Simulation summary

1. cyclo[CH(SiCl3)CHCHCHCH] adsorbed on Ni/Si-terminated NiSi(010) (axes b < a < c): detailed balance with unit sticking on r2SCAN+rVV10//rev-vdW-DF2 (remark: the same calculation in rev-vdW-DF2 missed its lab check on binding energies) log10 of the desorption rate constant in s⁻¹ at 200 °C -8.6, log10 of the desorption rate constant in s⁻¹ at 300 °C -3.7, log10 of the desorption rate constant in s⁻¹ at 400 °C -0.3
2. gaseous TiEt2: PBE0-D3(BJ) Ti-C internuclear separation (center-ligand) 2.089 Å, q_IAO of the central Ti 0.81 e, q_Bader(Ti), central atom 1.18 e
3. amorphous In-Ga-Zn-O (In:Ga:Zn = 5:1:6), Zn atom (bonded to 3 O; to 4 O without the defect; 1.74 Å from the defect) at an O vacancy (charge 0; the missing O was bonded to 2 In and 2 Zn; nearest metals Zn at 1.7 Å, In at 1.8 Å, In at 2.0 Å, Zn at 2.4 Å and Zn at 3.1 Å): DFT-r2SCAN (remark: such values missed their lab check; a learned potential made the glass; the sign means little, as η is near 1) ⁶⁷Zn quadrupolar coupling constant C_Q 9.9 MHz, electric field gradient asymmetry parameter 0.96
4. gas-phase dissociative electron attachment e⁻ + BCl(NMe3) → B(NMe3) + Cl⁻: ωB97M-V//ωB97X-D3(BJ) (remark: not checked against measurements) thermochemical threshold at 0 K 1.36 eV